First-principles data

formula & space group & system & functional & remark & result \\
\hline
Ti$_3$NbO$_8$ & Pmm2, No. 25 & - & r2SCAN+SOC & - & density of states within about 0.4 eV of the Fermi level 0.477 states/eV per atom \\
GaRh$_3$Sc$_2$(10-10) surface & P-3m1, No. 164 & 3.8 Å thin film & HSE06 & doubtful: it includes the strain energy of another functional's geometry & surface energy 2.00 J/m² \\
Si$_3$GeC$_4$ & Amm2, No. 38 & - & PET-OMat-S (machine-learned potential) & - & bulk modulus 184 GPa \\
SnCdO$_3$(11-20) surface & R3c, No. 161 & 8.3 Å thin film & HSE06 & - & ionization potential 7.45 eV \\
BaP3 & C2/m & Sb substituting for P (3-fold site), 1 in 24 & r2SCAN & - & substitution energy 0.73 eV \\
LaYO3 & P-6m2 & neutral La vacancy, 30-atom cell & HSE06 & - & calculated widest gap near the Fermi level 3.000 eV; calculated gap between filled and empty levels 0.000 eV; net spin moment of the cell 3 μB; largest spin moment on one atom 0.328 μB \\
NbCl$_3$Br & C2/m, No. 12 & neutral Cl vacancy (V$_{Cl}$) (2-fold site), 30-atom simulation cell & r2SCAN+D3(BJ) & - & mean outward shift of the defect site's first shell of neighbours 0.260 Å; largest shift of a host atom 0.427 Å \\
ScPdCu & Cmcm & neutral Pd vacancy, 36-atom cell, from the pure elements & r2SCAN & - & defect formation energy 2.28 eV \\
AsO$_2$ & - & Br dopant on an O site (Br$_{O}$) (site 1 of 3) in a sheet, substitution level 1/16 & PBEsol & - & net spin moment of the cell 1 μB; largest spin moment on one atom 0.317 μB \\
Co$_2$SrPAs & I4mm, No. 107 & - & MACE-MPA-0 (machine-learned potential) & - & volume 17.5 Å³ per atom \\
NbSe$_2$ & P6$_3$/mmc, No. 194 & Si dopant on a Se site (Si$_{Se}$) (site 2 of 2), substitution level 1/32 & r2SCAN+rVV10+SOC & - & density of states within about 0.4 eV of the Fermi level 0.546 states/eV per atom \\
HfSc$_2$O$_5$ & Cmcm, No. 63 & - & HSE06 & - & calculated band gap 6.56 eV \\
Nb$_2$TiZrI$_{12}$ & C2/m, No. 12 & - & r2SCAN+D3(BJ) & doubtful & net moment 0.05 μB per atom \\
Ba2ThAg2Se5 & C2/m & (010) face, film thickness 8.7 Å & r2SCAN & - & calculated band gap 1.65 eV \\
PdK$_2$S$_2$(010) surface & Cmc2$_1$, No. 36 & 22.9 Å thin film & TASK & - & electron affinity 2.14 eV \\
YGaN2 & P3m1 & (11-20) surface, 3.5 Å film & PET-OMAD-S (machine-learned potential) & - & surface energy 0.89 J/m² \\
WUB$_4$ & Cmmm, No. 65 & - & OFR2 & - & density of states within about 0.4 eV of the Fermi level 0.679 states/eV per atom; spin polarisation near the Fermi level 21.26 %; largest spin moment on one atom 1.070 μB \\
PbNiF$_6$(10-10) surface & R-3, No. 148 & 6.0 Å thin film & r2SCAN & - & surface energy 0.61 J/m² \\
Sn$_2$MoNb$_5$ & P-4m2, No. 115 & neutral Nb vacancy (V$_{Nb}$) (site 1 of 2), 32 atoms per supercell, pure elements as reference & PBEsol & - & defect formation energy 2.78 eV \\
MgCaN$_{12}$ & F222, No. 22 & - & r2SCAN & - & mean distance from Mg to its 8 nearest neighbours 2.402 Å \\
BaPb2Br3I3 & P-6 & - & HSE06 & doubtful: the cell and its end members may not have kept one structure & energy of mixing from BaBrI and PbBrI in the P-62m structure 9.031 meV/atom \\
monoclinic 1T'-WTe$_2$ & - & free-standing 2D crystal, thickness 1 layer & rVV10 & - & density of states within about 0.2 eV of the Fermi level 0.170 states/eV per atom \\
ScMnFe4 & F-43m & Os substituting for Fe, 1 in 16 & r2SCAN & - & density of states within about 0.4 eV of the Fermi level 0.996 states/eV per atom; spin polarisation near the Fermi level -40.40 %; net spin moment of the cell 46.98 μB; largest spin moment on one atom 3.793 μB \\
GaIrFeTi(110) surface & F-43m, No. 216 & 8.4 Å thin film & PBEsol & - & surface energy 2.46 J/m² \\
Au$_2$Pd$_3$Ca & P6/mmm, No. 191 & Pt dopant on a Pd site (Pt$_{Pd}$), Pt doping level: 16.7% & HSE06 & - & density of states within about 0.4 eV of the Fermi level 0.345 states/eV per atom \\
Mg2AuGaSe4 & I-42m & - & PBEsol & - & mean electron mass 0.10 electron masses \\
Sr4GaBi & C2/c & Pb substituting for Bi, 1 in 4 & r2SCAN & - & substitution energy 0.73 eV \\
AlTi$_3$C & Cmcm, No. 63 & N dopant on a C site (N$_{C}$), substitution level 1/6 & PET-OMat-S (machine-learned potential) & - & substitution energy -2.03 eV \\
Rb2Cs2TeSSe4 & Cm & - & HSE06 & - & calculated band gap 1.84 eV \\
Ta4Mo3 & C2/m & - & WC & - & density of states within about 0.2 eV of the Fermi level 0.706 states/eV per atom \\
Ta3Nb5C4 & P3m1 & Hf substituting for Ta (site 1 of 3), 1 in 12 & PBEsol & - & density of states within about 0.4 eV of the Fermi level 0.449 states/eV per atom \\
InAgSr$_3$(001) surface & Cmcm, No. 63 & 5.6 Å thin film & PBEsol & doubtful & density of states within about 0.2 eV of the Fermi level 0.936 states/eV per atom \\